Calculated properties

compound, symmetry, functional, result, measured
NiCoOF3, "Cm, no. 8", r²SCAN+U, density 4.81 g cm⁻³; decomposition energy (negative if stable) 78 meV/atom, -
gallium monochloride (GaCl), "Fm-3m, no. 225", r²SCAN+D3, density 3.03 g cm⁻³, -
Zr5CuPb3, "P63/mcm, no. 193", r2SCAN meta-GGA, density 9.64 g cm⁻³; decomposition energy (negative if stable) -44 meV/atom; cohesive energy (E_coh) 4.93 eV atom⁻¹; D(EF) 0.68 per eV per atom, -
Zn4SbPI2, "I-4, no. 82", r²SCAN+rVV10, density 4.99 g cm⁻³; decomposition energy (negative if stable) 29 meV/atom; cohesive energy (E_coh) 2.32 eV atom⁻¹, -
CdAlSiAs3, "C2221, no. 20", r²SCAN+rVV10, density 4.66 g cm⁻³; decomposition energy (negative if stable) 17 meV/atom; cohesive energy (E_coh) 3.49 eV atom⁻¹, -
Sr2SnSe3, "P-3m1, no. 164", r²SCAN+rVV10, density 4.98 g cm⁻³; decomposition energy (negative if stable) 51 meV/atom; cohesive energy (E_coh) 4.28 eV atom⁻¹, -
NaHg2, "P6/mmm, no. 191", GGA-PBEsol, density 10.06 g cm⁻³; D(EF) 0.32 per eV per atom, density = 9.94 g/cm³ (modified AlB2 type)
ordered Na0.5Li2.5As, "P4/nmm, no. 129", r2SCAN meta-GGA, density 2.81 g cm⁻³; cohesive energy (E_coh) 2.58 eV atom⁻¹, -
Hf2N2S, "P-3m1, no. 164", r²SCAN+rVV10, density 9.81 g cm⁻³; decomposition energy (negative if stable) 15 meV/atom; cohesive energy (E_coh) 7.25 eV atom⁻¹, -
iodargyrite (silver(I) iodide), -, r²SCAN+rVV10, density 5.63 g cm⁻³; cohesive energy (E_coh) 2.56 eV atom⁻¹, density = 5.684 g/cm³ (iodargyrite); AgI (phase not stated): cohesive energy = 2.3 eV per atom
calcium thioaluminate (CaAl2S4), "I-4, no. 82", r2SCAN meta-GGA, density 2.27 g cm⁻³; decomposition energy (negative if stable) 48 meV/atom, -
sodium monophosphide (NaP), "P212121, no. 19", r2SCAN meta-GGA, density 2.11 g cm⁻³; decomposition energy (negative if stable) -21 meV/atom; cohesive energy (E_coh) 2.74 eV atom⁻¹, -
Be7SiN6, Pmn21, r2SCAN meta-GGA, density 2.87 g cm⁻³; decomposition energy (negative if stable) 38 meV/atom; cohesive energy (E_coh) 5.52 eV atom⁻¹, -
KPb2BiTe, "R3m, no. 160", r²SCAN+rVV10, density 7.13 g cm⁻³; decomposition energy (negative if stable) 34 meV/atom; cohesive energy (E_coh) 2.86 eV atom⁻¹, -
AgNbSe2, "P63/mmc, no. 194", r2SCAN meta-GGA, density 7.45 g cm⁻³; decomposition energy (negative if stable) 117 meV/atom; cohesive energy (E_coh) 4.23 eV atom⁻¹, -
K4In13Bi10, I-43m, r²SCAN+rVV10, density 6.35 g cm⁻³; decomposition energy (negative if stable) 14 meV/atom; cohesive energy (E_coh) 2.53 eV atom⁻¹; D(EF) 0.23 per eV per atom, -
SrGaAl, "P63/mmc, no. 194", r2SCAN meta-GGA, density 3.82 g cm⁻³; decomposition energy (negative if stable) -6 meV/atom; cohesive energy (E_coh) 3.20 eV atom⁻¹; D(EF) 0.43 per eV per atom, -
TcP3, "Pnma, no. 62", r2SCAN meta-GGA, density 5.14 g cm⁻³; decomposition energy (negative if stable) -3 meV/atom; cohesive energy (E_coh) 4.63 eV atom⁻¹, -
(HF)(NF3), "P21, no. 4", r²SCAN+rVV10, density 2.13 g cm⁻³; decomposition energy (negative if stable) 9 meV/atom; cohesive energy (E_coh) 2.71 eV atom⁻¹, -
barium samarium tantalate (Ba2SmTaO6), "R-3, no. 148", r2SCAN meta-GGA, density 7.48 g cm⁻³; decomposition energy (negative if stable) -61 meV/atom, -
NaSr2SbS4, Cm, r²SCAN+rVV10, density 3.54 g cm⁻³; decomposition energy (negative if stable) 11 meV/atom; cohesive energy (E_coh) 4.16 eV atom⁻¹, -
copper diselenide (CuSe2), "Pnnm, no. 58", r2SCAN meta-GGA, density 6.27 g cm⁻³; decomposition energy (negative if stable) -7 meV/atom; cohesive energy (E_coh) 3.12 eV atom⁻¹; D(EF) 0.47 per eV per atom, -
TlPb2Ta3O10, "Cmcm, no. 63", r2SCAN meta-GGA, density 9.95 g cm⁻³; decomposition energy (negative if stable) 55 meV/atom; cohesive energy (E_coh) 6.21 eV atom⁻¹, -
Tc3As7, "R3, no. 146", r2SCAN meta-GGA, density 7.33 g cm⁻³; decomposition energy (negative if stable) 427 meV/atom; cohesive energy (E_coh) 3.72 eV atom⁻¹; D(EF) 0.73 per eV per atom, -